1. K2PtCl4 [P4/mmm]: HSE calculated least direct gap 3.38 eV
2. Tl2Ag2TeS [P21/m]: HSE calculated least direct gap 1.24 eV
3. Na2LiBe3As3 [C2]: HSE calculated least direct gap 1.61 eV
4. RbMnCl3 [P63/mmc]: r2SCAN+U calculated least direct gap 4.53 eV
5. W3TeSe5 [Cmc21]: HSE calculated least direct gap 1.70 eV
6. Cs2OsO2Cl4 [I4/mmm]: r2SCAN+rVV10 calculated least direct gap 1.83 eV
7. NaScP2S6 [Fdd2]: HSE calculated least direct gap 3.81 eV
8. LiTbS2 [R-3m]: HSE (remark: 4f levels left out) calculated least direct gap 3.80 eV
9. SeO2 [Cmce]: HSE calculated least direct gap 5.28 eV
10. CsAcHgTe3 [Cmcm]: HSE calculated least direct gap 1.83 eV
11. Be5B12 [R3m]: r2SCANh calculated least direct gap 0.49 eV, density 2.27 g/cm³
12. InRe3Se4Br2 [C2/m]: HSE calculated least direct gap 2.12 eV
13. lutetium oxide chloride (LuOCl) [R-3m]: HSE calculated least direct gap 6.43 eV, density 6.22 g/cm³, energy above competing phases -82 meV/atom
14. BaS2O7 [P-1]: GGA-PBE calculated least direct gap 5.32 eV
15. TlScAlF7 [P-1]: HSE calculated least direct gap 5.56 eV
16. cadmium metaarsenate (CdAs2O6) [P-31m]: HSE calculated least direct gap 4.72 eV
17. TlLuO2 [R-3m]: HSE calculated least direct gap 2.18 eV
18. Lu3InS6 [Fdd2]: HSE calculated least direct gap 2.49 eV
19. LaPtSb [F-43m]: r2SCAN+rVV10 calculated least direct gap 0.40 eV
20. CsScO2 [P63/mmc]: HSE calculated least direct gap 4.39 eV, density 5.43 g/cm³, energy above competing phases 145 meV/atom
21. Cs3Y7Se12 [Pnnm]: HSE calculated least direct gap 2.27 eV
22. RbKCN2 [P-3m1]: HSE calculated least direct gap 3.67 eV
23. TlTiF4 [C2/c]: HSE calculated least direct gap 2.97 eV
24. thallous dihydrogen phosphate (TlH2PO4) [P1]: HSE calculated least direct gap 5.72 eV
25. RhAsP [P2_1/c]: HSE calculated least direct gap 1.00 eV
26. RbCo2GeO6 [P312]: HSE calculated least direct gap 3.01 eV
27. K2PtCl3F [Amm2]: HSE calculated least direct gap 3.43 eV
28. Rb3YCl6 [P2_1/c]: HSE calculated least direct gap 6.64 eV, density 2.64 g/cm³, energy above competing phases -21 meV/atom
29. KCaB3O3F6 [P-6c2]: r2SCAN0 calculated least direct gap 9.06 eV, density 2.55 g/cm³, energy above competing phases 78 meV/atom
30. LiAg3VO4 [C2/m]: HSE calculated least direct gap 2.24 eV
31. antifluorite dirubidium telluride [Fm-3m]: HSE calculated least direct gap 2.85 eV
32. Rb3BeF5 [P-43m]: GGA-PBE calculated least direct gap 5.51 eV